First-principles data

Within PET-MAD-S 1.6 (machine-learned potential), YScAg2 [P4/mmm] is found to have an elastic stiffness constant C44 of 35.12 GPa, an isotropic Poisson ratio (VRH) of 0.316, a longitudinal acoustic velocity (polycrystalline average) of 4.056 km/s, a S-wave velocity of the polycrystalline material of 2.106 km/s and a θ_D from the mean sound velocity of 250.5 K.
Ti2ZnAl3 [R-3m] was studied in DFT-HSE06, where its elastic stiffness constant C44 equals 103.0 GPa, its isotropic Poisson ratio (VRH) equals 0.169, its longitudinal acoustic velocity (polycrystalline average) equals 7.722 km/s, its S-wave velocity of the polycrystalline material equals 4.875 km/s and its θ_D from the mean sound velocity equals 640.7 K.
W4PdSi5 (tungsten palladium silicide) [P4/mmm] was studied in PET-MAD-S 1.6 (machine-learned potential), where its elastic stiffness constant C44 equals 92.01 GPa, its isotropic Poisson ratio (VRH) equals 0.363, its longitudinal acoustic velocity (polycrystalline average) equals 5.107 km/s, its S-wave velocity of the polycrystalline material equals 2.370 km/s and its θ_D from the mean sound velocity equals 330.0 K.
Within PET-OMat-S (machine-learned potential), Sc4GaN5 (scandium gallium nitride) [I4/m] is found to have an elastic stiffness constant C44 of 147.6 GPa, an isotropic Poisson ratio (VRH) of 0.229, a longitudinal acoustic velocity (polycrystalline average) of 8.739 km/s, a S-wave velocity of the polycrystalline material of 5.181 km/s and a θ_D from the mean sound velocity of 762.2 K.
TiNiCuAl [F-43m] was studied in DFT-PBEsol, where its elastic stiffness constant C44 equals 109.0 GPa, its polarization-averaged intraband plasma energy equals 3.282 eV, its orientation-averaged ρλ product equals 15.75 10⁻¹⁶ Ω m², its isotropic Poisson ratio (VRH) equals 0.320, its longitudinal acoustic velocity (polycrystalline average) equals 6.317 km/s and its S-wave velocity of the polycrystalline material equals 3.254 km/s.
Al5P3Sb2 [R3m] was studied in PET-OMAD-S (machine-learned potential), where its elastic stiffness constant C44 equals 30.31 GPa, its isotropic Poisson ratio (VRH) equals 0.293, its Vickers hardness H_V from an empirical formula equals 4.846 GPa, its longitudinal acoustic velocity (polycrystalline average) equals 5.751 km/s, its S-wave velocity of the polycrystalline material equals 3.110 km/s and its θ_D from the mean sound velocity equals 360.3 K.
Within PET-MAD-S 1.6 (machine-learned potential), the Sr-Au compound SrAu [R-3m] is found to have an elastic stiffness constant C44 of 13.17 GPa, an isotropic Poisson ratio (VRH) of 0.312, a longitudinal acoustic velocity (polycrystalline average) of 2.840 km/s, a S-wave velocity of the polycrystalline material of 1.485 km/s and a θ_D from the mean sound velocity of 148.9 K.
Within PET-MAD-S 1.6 (machine-learned potential), Nb2Ta2CN3 [P3m1] is found to have an elastic stiffness constant C44 of 196.8 GPa, an isotropic Poisson ratio (VRH) of 0.209, a longitudinal acoustic velocity (polycrystalline average) of 6.798 km/s, a S-wave velocity of the polycrystalline material of 4.125 km/s and a θ_D from the mean sound velocity of 609.0 K.
TiPd5Zn [P4/mmm] was studied in PET-OMat-S (machine-learned potential), where its elastic stiffness constant C44 equals 72.38 GPa, its isotropic Poisson ratio (VRH) equals 0.332, its longitudinal acoustic velocity (polycrystalline average) equals 4.601 km/s, its S-wave velocity of the polycrystalline material equals 2.305 km/s and its θ_D from the mean sound velocity equals 305.9 K.
Ca4BiS2I [I4/mmm] was studied in PET-OMat-S (machine-learned potential), where its elastic stiffness constant C44 equals 18.92 GPa, its isotropic Poisson ratio (VRH) equals 0.236, its longitudinal acoustic velocity (polycrystalline average) equals 4.275 km/s, its S-wave velocity of the polycrystalline material equals 2.514 km/s and its θ_D from the mean sound velocity equals 269.2 K.
ScGa3Al2N6 [P-4m2] was studied in PET-OMAD-S (machine-learned potential), where its elastic stiffness constant C44 equals 86.80 GPa, its isotropic Poisson ratio (VRH) equals 0.307, its longitudinal acoustic velocity (polycrystalline average) equals 7.743 km/s, its S-wave velocity of the polycrystalline material equals 4.087 km/s and its θ_D from the mean sound velocity equals 602.4 K.
CrCu3Se4 (chromium copper selenide) [P-43m] was studied in DFT-PBEsol, where its elastic stiffness constant C44 equals 16.42 GPa, its largest atomic spin magnetic moment equals 1.247 μB, its isotropic Poisson ratio (VRH) equals 0.295, its longitudinal acoustic velocity (polycrystalline average) equals 3.388 km/s, its S-wave velocity of the polycrystalline material equals 1.826 km/s and its θ_D from the mean sound velocity equals 220.0 K.
Within PET-OMat-S (machine-learned potential), LaCo2Ga2B [P4/mmm] is found to have an elastic stiffness constant C44 of 74.85 GPa, an isotropic Poisson ratio (VRH) of 0.266, a longitudinal acoustic velocity (polycrystalline average) of 5.090 km/s, a S-wave velocity of the polycrystalline material of 2.875 km/s and a θ_D from the mean sound velocity of 383.5 K.
Pd3Se2 [R32] was studied in MACE-MPA-0 (machine-learned potential), where its elastic stiffness constant C44 equals 14.17 GPa, its isotropic Poisson ratio (VRH) equals 0.367, its longitudinal acoustic velocity (polycrystalline average) equals 3.316 km/s, its S-wave velocity of the polycrystalline material equals 1.521 km/s and its θ_D from the mean sound velocity equals 189.8 K.
Within SevenNet-0 (machine-learned potential), Ba3MgN2O [P4/mmm] is found to have an elastic stiffness constant C44 of 25.13 GPa, an isotropic Poisson ratio (VRH) of 0.312, a longitudinal acoustic velocity (polycrystalline average) of 4.186 km/s, a S-wave velocity of the polycrystalline material of 2.187 km/s and a θ_D from the mean sound velocity of 253.8 K.
Within MACE-MPA-0 (machine-learned potential), Mg3AlGaSe6 [R3m] is found to have an elastic stiffness constant C44 of 10.47 GPa, an isotropic Poisson ratio (VRH) of 0.338, a longitudinal acoustic velocity (polycrystalline average) of 3.877 km/s, a S-wave velocity of the polycrystalline material of 1.919 km/s and a θ_D from the mean sound velocity of 218.4 K.